Computed values

Compound	Space group	System	Functional	Density of states within about 0.2 eV of the Fermi level [states/eV per atom]	Mean Fermi velocity [10⁵ m/s]
δ-TiH2	Fm-3m	-1.5% biaxial strain in the (110) plane	WC	0.503	1.969